Calculations on an O atom (bonded to 3 In at 2.07 to 2.12 Å) in a-In-Ga-O (cation ratio In:Ga = 2:1) (melt-quench model no. 7, without defects) with DFT-r2SCAN (remark: such values missed their lab check; a learned potential made the glass; the sign means little, as η is near 1) yield a ¹⁷O quadrupole coupling constant (C_Q) of 3.77 MHz and a quadrupolar asymmetry parameter η_Q of 0.96.
Calculations on an O atom (neighbours Ga at 1.96 Å (which has 4 O), Ga at 1.96 Å (4 O), In at 2.19 Å (5 O), Zn at 2.21 Å (5 O); 3.25 Å from the defect) at interstitial H (charge -1; as H on metal; nearest metals In at 1.8 Å, In at 3.0 Å, Ga at 3.1 Å, Ga at 3.2 Å and Ga at 3.2 Å) in amorphous In-Ga-Zn oxide (In:Ga:Zn = 1:4:1) with HSE06 on r2SCAN geometries (remark: such values missed their lab check; a learned potential made the glass; usually not the lowest form at this charge; includes a lasting rearrangement of the glass) yield a ¹⁷O quadrupole coupling constant (C_Q) of -3.33 MHz and a quadrupolar asymmetry parameter η_Q of 0.65.
Calculations on an O atom (bonded to 1 In and 2 Ga; 2.82 Å from the defect) at an O vacancy (charge 0; the missing O was bonded to 1 In and 2 Ga; nearest metals In at 1.4 Å, Ga at 1.5 Å, Ga at 2.5 Å, In at 3.4 Å and Ga at 3.6 Å) in a-In-Ga-O (cation ratio In:Ga = 1:5) with LAK on r2SCAN geometries (remark: such values missed their lab check; a learned potential made the glass) yield a ¹⁷O quadrupole coupling constant (C_Q) of 4.65 MHz.
With HSE06 on r2SCAN geometries, we obtain for an O atom (bonded to 2 Ga and 1 Zn; 2.87 Å from the defect) at interstitial H (charge -1; as a hydroxyl; nearest metals Ga at 2.3 Å, Ga at 2.4 Å, Ga at 2.4 Å, Zn at 2.7 Å and Ga at 3.1 Å) in a-Ga-Zn-O (cation ratio Ga:Zn = 5:1) (remark: such values missed their lab check; a learned potential made the glass; metals trap two of the electrons; includes a lasting rearrangement of the glass) a ¹⁷O quadrupole coupling constant (C_Q) of 5.67 MHz.
With HSE06 on r2SCAN geometries, we obtain for an O atom (bonded to 3 Ga at 1.88 to 1.93 Å) in amorphous In-Ga oxide (In:Ga = 1:2) (defect-free, quenched sample 6) (remark: such values missed their lab check; a learned potential made the glass) a ¹⁷O quadrupole coupling constant (C_Q) of 6.36 MHz.
With DFT-r2SCAN, we obtain for an O atom (bonded to 2 In and 2 Zn; 3.77 Å from the defect) at interstitial H (charge +1; as a hydroxyl; nearest metals Zn at 2.4 Å, Zn at 2.5 Å, Zn at 2.6 Å, In at 2.7 Å and Zn at 3.0 Å) in a-In-Zn-O (cation ratio In:Zn = 1:2) (remark: such values missed their lab check; a learned potential made the glass) a ¹⁷O quadrupole coupling constant (C_Q) of -2.30 MHz and a quadrupolar asymmetry parameter η_Q of 0.58.
Calculations on an O atom (neighbours Zn at 2.00 Å (which has 4 O), Zn at 2.08 Å (6 O), In at 2.11 Å (5 O), In at 2.16 Å (5 O); 2.46 Å from the defect) at an O vacancy (charge +2; the missing O was bonded to 2 In and 1 Zn; nearest metals In at 2.3 Å, Zn at 2.6 Å, Zn at 2.8 Å, In at 2.9 Å and Zn at 3.2 Å) in amorphous 2:1:2 indium-gallium-zinc oxide with HSE06 on r2SCAN geometries (remark: such values missed their lab check; a learned potential made the glass) yield a ¹⁷O quadrupole coupling constant (C_Q) of 2.36 MHz and a quadrupolar asymmetry parameter η_Q of 0.81.
With DFT-r2SCAN, we obtain for an O atom (bonded to 3 In and 1 Ga; 1.95 Å from the defect) at an O vacancy (charge +2; the missing O was bonded to 3 In and 1 Ga; nearest metals In at 1.9 Å, In at 2.2 Å, Ga at 2.4 Å, In at 2.6 Å and In at 3.3 Å) in a-In-Ga-O (cation ratio In:Ga = 3:1) (remark: such values missed their lab check; a learned potential made the glass) a ¹⁷O quadrupole coupling constant (C_Q) of 2.88 MHz and a quadrupolar asymmetry parameter η_Q of 0.85.
Calculations on an O atom (bonded to 2 Ga and 1 Zn; 3.48 Å from the defect) at an O vacancy holding two H (charge +2; as one H on metal and a hydroxyl; the missing O was bonded to 2 Ga and 1 Zn; nearest metals Zn at 1.7 Å, Ga at 1.8 Å, Ga at 3.1 Å, Ga at 3.3 Å and Ga at 3.3 Å) in amorphous Ga-Zn oxide (Ga:Zn = 2:1) with DFT-r2SCAN (remark: such values missed their lab check; a learned potential made the glass; includes a lasting rearrangement of the glass) yield a ¹⁷O quadrupole coupling constant (C_Q) of 5.11 MHz and a quadrupolar asymmetry parameter η_Q of 0.31.
Calculations on an O atom (bonded to 3 Ga; 3.56 Å from the defect) at an O vacancy (charge 0; the missing O was bonded to 3 In; nearest metals In at 1.7 Å, In at 2.0 Å, In at 2.3 Å, Ga at 3.0 Å and Ga at 3.5 Å) in amorphous In-Ga-Zn oxide (In:Ga:Zn = 3:2:1) with DFT-r2SCAN (remark: such values missed their lab check; a learned potential made the glass) yield a ¹⁷O quadrupole coupling constant (C_Q) of 5.49 MHz and a quadrupolar asymmetry parameter η_Q of 0.39.
Calculations on an O atom (bonded to 3 Ga; 2.92 Å from the defect) at an O vacancy with one H 3.3 Å away (charge -1; as H on metal; the missing O was bonded to 2 Ga and 1 Zn; the metals nearest to the vacant site are In at 1.5 Å, Ga at 1.8 Å, Zn at 2.1 Å, In at 3.2 Å and Ga at 3.3 Å) in amorphous In-Ga-Zn oxide (In:Ga:Zn = 1:2:1) with LAK on r2SCAN geometries (remark: such values missed their lab check; a learned potential made the glass; metals trap two of the electrons, and in HSE06 such forms are almost never as stable as charge +1) yield a ¹⁷O quadrupole coupling constant (C_Q) of 5.90 MHz.
Calculations on an O atom (bonded to 3 In and 1 Zn; 3.28 Å from the defect) at interstitial H (charge +1; as a hydroxyl; nearest metals Zn at 2.4 Å, In at 2.6 Å, In at 2.8 Å, In at 2.9 Å and In at 3.0 Å) in amorphous In-Zn oxide (In:Zn = 2:1) with LAK on r2SCAN geometries (remark: such values missed their lab check; a learned potential made the glass; the structure isn't a minimum in HSE06) yield a ¹⁷O quadrupole coupling constant (C_Q) of 3.06 MHz.